First-principles data

Cu4PdS4 (space group I-42m, #121); r2SCAN; absorption of a small sphere in water (400 to 700 nm): 43 μm²/μm³; absorption of a small sphere in water (700 to 1350 nm): 9.2 μm²/μm³
Ni2Rh3Y (space group P6/mmm, #191); r2SCAN; absorption of a small sphere in water (400 to 700 nm): 12 μm²/μm³; absorption of a small sphere in water (700 to 1350 nm): 3.3 μm²/μm³
Al4Ga3SnSr2 (space group P-4m2, #115); r2SCAN; absorption of a small sphere in water (400 to 700 nm): 10 μm²/μm³; absorption of a small sphere in water (700 to 1350 nm): 4.3 μm²/μm³
Al4Si6Y3 (space group P-3m1, #164); r2SCAN; absorption of a small sphere in water (400 to 700 nm): 12 μm²/μm³; absorption of a small sphere in water (700 to 1350 nm): 6.5 μm²/μm³
IrP6Rh (space group C2/m, #12); r2SCAN; absorption of a small sphere in water (400 to 700 nm): 2.6 μm²/μm³; absorption of a small sphere in water (700 to 1350 nm): 0.27 μm²/μm³
Au2La2Sb (space group P4/mbm, #127); r2SCAN+rVV10; absorption of a small sphere in water (400 to 700 nm): 17 μm²/μm³; absorption of a small sphere in water (700 to 1350 nm): 5.5 μm²/μm³
Al5Rh2Sr (space group Immm, #71); r2SCAN; absorption of a small sphere in water (400 to 700 nm): 25 μm²/μm³; absorption of a small sphere in water (700 to 1350 nm): 4.6 μm²/μm³
B3Re7 (space group P63mc, #186); r2SCAN; absorption of a small sphere in water (400 to 700 nm): 10 μm²/μm³; absorption of a small sphere in water (700 to 1350 nm): 3.2 μm²/μm³